{"formula": "SiCl2(ads) on clean Ir(111)", "case": "molecular adsorption, coverage 0.98 nm⁻²", "xc": "r2SCAN+rVV10", "remark": "a lower site may have been missed; at best metastable, as a reacted form is lower in r2SCAN+rVV10", "slab deformation energy [eV]": 0.20, "adsorbate distortion energy [eV]": 0.06, "interaction energy between the deformed adsorbate and the deformed surface [eV]": -4.25, "nonlocal dispersion contribution to the adsorption energy [eV]": -0.44, "change in zero-point energy upon adsorption [eV]": 0.05, "ω_max of the adsorbate (harmonic) [cm⁻¹]": 597}
{"formula": "β-trisilicon tetranitride", "case": "substitutional arsenic impurity at the silicon site (AsSi), -1 charge state, As relaxes to an interstitial-like position next to the vacated site", "xc": "r²SCAN", "on-site force constant of As along the softest direction [eV/Å²]": 17.2, "middle eigenvalue of the on-site force-constant matrix of As [eV/Å²]": 20.4, "on-site force constant of As along the stiffest direction [eV/Å²]": 30.0}
{"formula": "vacant O site in amorphous In–Ga–Zn oxide (In:Ga:Zn = 5:1:6)", "case": "162-atom model no. 6", "xc": "DD-PBE0", "remark": "a learned potential made the glass; not checked against measurements", "E_c − E(+2/0), lowest-energy site for each charge state [eV]": 0.10}
{"formula": "clean (0001) surface of cobalt", "case": "reaction Ru(tmm)(CO)3 → Ru(tmm)(CO)2* + CO* (Ru(tmm)(CO)3 = tricarbonyl(trimethylenemethane)ruthenium) at a full inhibitor layer of aniline (bound by aniline → C6H6N* + ½ H2; 2.0 per nm²), cell footprint 1.47 nm², gas pressure set to 10 Pa", "xc": "transition-state theory on r2SCAN+rVV10", "remark": "not checked against measurements; from a constrained structure, not a true saddle; the inhibitors move aside, over an unknown barrier; the top may be a constrained point on the way into the layer; with estimated vibrations", "log10(ν / s⁻¹) of the reaction out of the adsorbed state at 250 °C": 12.1, "log10[k(250 °C)/s⁻¹] for the adsorbed precursor state reacting": 4.9}
{"formula": "methylated a-SiO2 (SiOCH model) with 2.8 Si-CH3 and 1.4 OH per nm²", "case": "reaction O-H* + RuCp2 → O-Ru(C5H5)* + CpH (RuCp2 = bis(cyclopentadienyl)ruthenium) at a full inhibitor layer of bis(dimethylamino)dimethylsilane (bound by SiMe2(NMe2)2 + H* → SiC4H12N* + C2H7N; 0.7 per nm²), cell footprint 1.45 nm², gas pressure set to 10 Pa", "xc": "transition-state theory on ωB97M-V//r2SCAN+rVV10", "remark": "not checked against measurements; one patch of a glass that a learned potential made; the slab may have a lower form; with estimated vibrations", "Arrhenius parameter E_a for the rate constant from the adsorbed state at 250 °C [eV]": 2.74, "log10[k(250 °C)/s⁻¹] for the adsorbed precursor state reacting": -14.3, "log10(k_rev/s⁻¹) at 250 °C": 6.0, "Arrhenius activation energy for product desorption into the gas phase at 250 °C [eV]": 1.22, "lg(k_des/s⁻¹) for gaseous product desorption, T = 250 °C": 6.8, "log10 of the probability of reaction per gas-surface collision at 250 °C": -25.1}
{"formula": "monoclinic P21/c Hf0.5Zr0.5O2 with 18.8% cation-site Sb doping and 4.69% of O sites vacant for charge compensation", "case": "fully relaxed Hf13Zr13Sb6O61 supercell, one special quasi-random structure", "xc": "DFT-LDA", "direction-averaged clamped-strain static permittivity": 21.3, "smallest principal component of the clamped static dielectric tensor": 18.2, "middle principal static relative permittivity at fixed strain": 21.4, "ε_max^S (static, largest principal value)": 24.2}
{"formula": "freestanding HfO2 membrane with (011) faces and 8 cation layers, derived from the monoclinic P21/c polymorph", "case": "each surface carrying 1 added H2O per 37 Å²", "xc": "one-shot HSE06 on r2SCAN+rVV10 orbitals and geometries", "remark": "not checked against measurements; sensitive to the arrangement of H", "ionisation potential shift relative to the clean slab (measured from the bulk valence band maximum, averaged over the two faces) [eV]": -0.15}
{"formula": "the Cu adatom on Al/Cu-terminated C2/m CuAl(100)", "case": "ideal cut, lowest-energy termination, cell with β = 125°", "xc": "GGA-PBEsol", "remark": "the same calculation in r2SCAN missed its lab check on pure metals' adatoms; a lower path may exist; a lower form of the defect may exist; this ideal face wouldn't be stable in equilibrium", "activation energy for migration across [0-10] [eV]": 1.24, "Q_⊥ (E_f + E_m) for diffusion perpendicular to [0-10], stoichiometric crystal at 300 °C [eV]": 2.05}
{"formula": "atomic Si adsorbed on Si-terminated C54-TiSi2(111)", "xc": "rev-vdW-DF2", "remark": "the surface itself rearranges", "net charge of the adsorbed species by Bader analysis [e]": -0.19, "ΔΦ upon adsorption (1 adsorbate per 1.36 nm²) [eV]": 0.07, "ω_max of the adsorbate (harmonic) [cm⁻¹]": 314}
{"formula": "exit-channel complex of the gas-phase GeCl4 + Al(C2H5)3 → GeCl3CH2CH3 + Al(C2H5)2Cl ligand exchange", "case": "in the singlet electronic state", "xc": "ωB97X-D3(BJ)", "Al–Cl separation for the bond created by the reaction [Å]": 2.15, "Al-Cl Mayer bond order (bond formed by the reaction)": 0.98}
{"formula": "bare Cu(111)", "case": "reaction [C4H10O3P]* + MoCl5 → Cl* + [C4H10O3P]MoCl4* at a full inhibitor layer of butylphosphonic acid (bound by BuPO3H2 → PC4H10O3* + ½ H2; 5.4 per nm²), less one molecule per cell,, 1.48 nm² cell, gas at 10 Pa", "xc": "transition-state theory on rev-vdW-DF2//r2SCAN+rVV10", "remark": "not checked against measurements; each molecule is taken to wait as the bound ion; from a constrained structure, not a true saddle; the adsorbed precursor is ionized, so this holds only at about one per cell; the product can fall back, so it assumes a further step that takes 1 s; the reference layer relaxed to a lower form; the top may be a constrained point on the way into the layer; with estimated vibrations", "log10 of the site-normalised net rate (s⁻¹) at 250 °C, parallel reactions not considered": -14.9, "log10 of the site-normalised net rate (s⁻¹) at 400 °C, parallel reactions not considered": -14.6, "log10 of the site-normalised net rate (s⁻¹) at 550 °C, parallel reactions not considered": -14.4}
{"formula": "amorphous In-Ga-Zn oxide (In:Ga:Zn = 3:1:1)", "case": "Ga atom (bonded to 4 O; 3.80 Å from the defect) at interstitial H (charge +1; as a hydroxyl; nearest metals In at 2.6 Å, In at 2.6 Å, In at 2.8 Å, In at 2.9 Å and In at 3.1 Å)", "xc": "r²SCAN", "remark": "such values missed their lab check; a learned potential made the glass; the sign means little, as η is near 1", "C_Q(⁷¹Ga) [MHz]": -13.2, "quadrupolar asymmetry parameter η_Q": 0.92}